With DFT (PBE), we obtain for tetragonal YAg<sub>2</sub> [I4/mmm, #139] a calculated density of 7.766 g cm⁻³, a mean NN distance of 3.046 Å, a lattice parameter a of 3.750 Å, a unit cell dimension c of 9.262 Å and an average nearest-neighbor distance at the 10-coordinate Y site of 3.078 Å. Measurements on it find a = 3.701, c = 9.201 Å (MoSi2 type).
Calculations on tetragonal Ga<sub>3</sub>NAs<sub>2</sub> [I-4m2, #119] with r2SCAN meta-GGA yield an atomic volume of 18 A^3/atom.